compound, system, method, remark, result
amorphous In-Ga-Zn oxide (In:Ga:Zn = 1:4:1), "O atom (bonded to 3 Ga; 3.14 Å from the defect) at an O vacancy (charge +2; the missing O was bonded to 2 Ga and 1 Zn; nearest metals Zn at 2.0 Å, Ga at 2.3 Å, Ga at 2.6 Å, In at 3.0 Å and Ga at 3.7 Å)", r²SCAN, such values missed their lab check; a learned potential made the glass; includes a lasting rearrangement of the glass, quadrupole coupling C_Q of ¹⁷O 4.87 MHz; field-gradient asymmetry η 0.53
amorphous oxide of In and Zn in the atomic ratio 2:1, "O atom (bonded to 3 In and 1 Zn; to 4 In and 1 Zn without the defect; 2.49 Å from the defect) at an O vacancy (charge +2; the missing O was bonded to 3 In and 1 Zn; nearest metals In at 2.0 Å, Zn at 2.4 Å, In at 2.5 Å, In at 2.6 Å and Zn at 3.2 Å)", r²SCAN, such values missed their lab check; a learned potential made the glass, quadrupole coupling C_Q of ¹⁷O -1.80 MHz; field-gradient asymmetry η 0.56
amorphous oxide of Ga and Zn in the atomic ratio 5:1, "O atom (bonded to 3 Ga at 1.85 to 1.89 Å) (the lower in coupling of 2 such), pristine structure from quench run 7", HSE06 on r²SCAN geometries, such values missed their lab check; a learned potential made the glass, quadrupole coupling C_Q of ¹⁷O 5.24 MHz